First-principles data

* monoclinic SiGe5N8 (space group #6), sheared by +1.5% between the [010] and [001] axes: PBE strain energy per atom 0.651 meV/atom, shear stress 1.042 GPa
* Al2B3N4P (space group Imm2): MACE-MPA-0+D3(BJ) (machine-learned potential) lowest optical-branch frequency at the BZ center (negative for an imaginary mode) 181.3 cm^-1
* GaAl3As3Sb (space group Imm2): PET-OMat-S (machine-learned potential) B0 59 GPa
* AlIn2GaN2As2 (space group P2), -0.8% uniaxial strain along [010]: MACE-MPA-0 (machine-learned potential) strain energy per atom 0.212 meV/atom, uniaxial tensile stress (negative in compression) -0.449 GPa
* CsLiMn3O6 (space group C2): SevenNet-0+D3(BJ) (machine-learned potential) (remark: without LO-TO splitting) top zone-centre optical mode 561 cm^-1
* hexagonal TaTi2N3 (space group #187): MACE-MPA-0 (machine-learned potential) C44 58.02 GPa, Hill-averaged Poisson ratio 0.315, vL (polycrystal) 7.543 km s⁻¹, transverse wave speed cT in a polycrystalline solid 3.922 km s⁻¹, Debye temperature (elastic) 602.6 K
* Sc2Y3B3N8 (space group Pm): PBEsol average nearest-neighbor distance at the 4-coordinate Y site 2.222 Å
* tetragonal Mo2Ga5 (space group #127), sheared by +3.6% between the [100] and [001] axes: PBEsol computed Eg 0.00 eV
* HfSi5N8 (space group Pm): SCAN hole eff. mass (directional harmonic avg.) 1.196 m_e
* hexagonal WSSe (space group #187), P-6m2-type order, 5% pairs of dissimilar atoms: GFN1-xTB (tight binding) E_rel (reference: P-6m2 ordering, 30% unlike pairs) 10.71 meV/atom
* trigonal TiSnS4 (space group #156): MACE-MPA-0+D3(BJ) (machine-learned potential) C44 11.19 GPa, Hill-averaged Poisson ratio 0.263
* Ba2TiNbO6 (space group P4/mmm): PBEsol electronic DOS in a window of about ±0.2 eV centered on the Fermi energy 0.207 states/eV per atom
* hexagonal ScNbS4 (space group #187): r²SCAN+rVV10 electronic DOS in a window of about ±0.2 eV centered on the Fermi energy 0.596 states/eV per atom
* orthorhombic Cs2RbNi2Au5 (space group #38): PBE volume 27.1 Å^3/atom
* trigonal In2GaSbAs2 (space group #156), ε_[0001] = +0.8%, uniaxial: PBEsol volume 28.6 Å^3/atom
* monoclinic Na2CoPbO4 (space group #12): PET-OMat-S (machine-learned potential) B0 88 GPa
* rhombohedral AuSbO2 (space group #166): r2SCAN electronic DOS in a window of about ±0.2 eV centered on the Fermi energy 0.539 states/eV per atom, average Fermi velocity 3.714 10⁵ m/s
* trigonal GaAlBi2 (space group #156): PET-OMat-S (machine-learned potential) C44 16.72 GPa, Hill-averaged Poisson ratio 0.265, vL (polycrystal) 3.143 km s⁻¹, transverse wave speed cT in a polycrystalline solid 1.777 km s⁻¹, Debye temperature (elastic) 181.9 K
* rutile-type MgF2, (001) plane strained biaxially by -0.8%: PBE strain perpendicular to the (001) plane 0.501 %
* HfSnSSe3 (space group P3m1): PBE+D3(BJ) hole eff. mass (directional harmonic avg.) 0.506 m_e
* BaMn2Sb2 (space group I4/mmm), -2.4% uniaxial strain along [110]: PBEsol (remark: not the ground state) volume 24.6 Å^3/atom
* trigonal In2SeS (space group #164), (0001) plane strained biaxially by -0.5%: HSE06@PBE computed lowest direct band-gap energy E_dir 1.360 eV
* In3Al2P2As3 (space group R3m): PBEsol conduction-band effective mass 0.06 m_e
* trigonal Si3Ge2Sn (space group #156): LAK computed lowest direct band-gap energy E_dir 0.426 eV